Calculated properties

Task: estimate the transition-state theory on r2SCAN+rVV10 result for the reaction O-H* + SiPh(OMe)3 → O-SiPh(OMe)2* + MeOH (first ligand exchange) on α-cristobalite SiO2(101) with 4.9 single Si-OH groups per nm² (A = 1.63 nm² per surface cell) (remark: this method missed its lab check on barriers; a higher saddle may lie on the way).
Answer: log10 of the rate constant in s⁻¹ from the adsorbed state at 100 °C -1.4, log10 of the rate constant in s⁻¹ from the adsorbed state at 200 °C 1.3, log10 of the rate constant in s⁻¹ from the adsorbed state at 300 °C 3.1 and log10 of the rate constant in s⁻¹ from the adsorbed state at 400 °C 4.4

Q: What does transition-state theory on ωB97M-V//r2SCAN+rVV10 with a CCSD(T) cluster correction give for the reaction SiH2Cl* → SiH* + HCl(g) (elimination from an adsorbed fragment; the group's Cl leaves with one of its own H atoms) at the two atoms of one dimer (Ge-SiH2Cl and Ge-H) on H-terminated Si(001)-(2×1) except at the reaction site (A = 2.36 nm² per surface cell) (remark: not checked against measurements)?
A: The log10 kIS→TS (k in s⁻¹, IS = start of the path) at 400 °C is -9.6, the log10 kIS→TS (k in s⁻¹, IS = start of the path) at 600 °C is -4.2, the log10 kIS→TS (k in s⁻¹, IS = start of the path) at 800 °C is -0.8 and the log10 kIS→TS (k in s⁻¹, IS = start of the path) at 1000 °C is 1.5.